Simulation summary

Calculations on the potassium sodium lithium telluride K$_{2}$Na$_{2}$Li$_{2}$Te$_{5}$ (space group Imm2) with DFT-r2SCAN yield a calculated least direct gap of 0.46 eV.

Calculations on RbCd(CO$_{3}$)F (space group P$\bar{6}$) with DFT-r2SCAN yield a formation energy of -1.93 eV per atom.

With r2SCAN+rVV10, we obtain for the rubidium bromide RbBr$_{3}$ (space group P4/mmm) a lowest optical vibration at Γ of 50 cm⁻¹ and a highest vibration at Γ, with the longitudinal shift of 219 cm⁻¹.

With r2SCAN+rVV10, we obtain for Ba$_{4}$Ti$_{3}$GeO$_{12}$ (space group Amm2) (without spin polarization) a volume of 12.6 Å³ per atom.

With DFT-r2SCAN, we obtain for the potassium thorium niobium oxide KTh$_{2}$Nb$_{3}$O$_{12}$ (space group Cmc2$_{1}$) a density of 6.61 g/cm³ and a cohesive energy of 6.93 eV/atom.

Calculations on NbC$_{2}$O$_{4}$ (space group Cm) with r2SCAN+rVV10 yield a formation energy of -1.63 eV per atom.

With DFT-r2SCAN, we obtain for TiNi3-type ThPd$_{3}$ a root-mean-square Fermi velocity of 5.52 10⁵ m/s.

With DFT-r2SCAN, we obtain for Th4AlSn (space group I422) a net magnetic moment of 0.00 μB per atom.

Calculations on the sodium cadmium phosphide NaCdP (space group P6$_{3}$/mmc) with DFT-r2SCAN (remark: without LO-TO splitting) yield a highest zone-center phonon frequency of 284 cm⁻¹.

Calculations on Mg2B24C (space group P-4n2) with DFT-r2SCAN yield a net magnetic moment of 0.00 μB per atom.

Calculations on double perovskite Ba$_{2}$SmTaO$_{6}$ (space group I4/m) with DFT-r2SCAN yield an electronic permittivity of 4.31, a lowest optical vibration at Γ of -16 cm⁻¹ and a highest vibration at Γ, with the longitudinal shift of 808 cm⁻¹.

With DFT-r2SCAN, we obtain for Ti2Sn (space group Pnma) (no spin) a formation energy of -0.37 eV per atom.

Calculations on alpha-Bi2O3 (space group P21/c) with DFT-r2SCAN yield an electronic permittivity of 6.10.

With DFT-r2SCAN, we obtain for the barium nickel tin antimonide BaNiSn$_{2}$Sb (space group I4mm) a net magnetic moment of 0.00 μB per atom.

With r2SCAN+rVV10, we obtain for the potassium lithium beryllium fluoride KLiBeF$_{4}$ (space group P6$_{3}$) a density of 2.37 g/cm³, an energy above competing phases of 4 meV/atom and a cohesive energy of 4.78 eV/atom.

Calculations on Au$_{4}$Sn$_{5}$ intermetallic (space group R3m) with DFT-PBEsol yield a density of 10.98 g/cm³ and a states at Fermi level of 0.43 per eV per atom.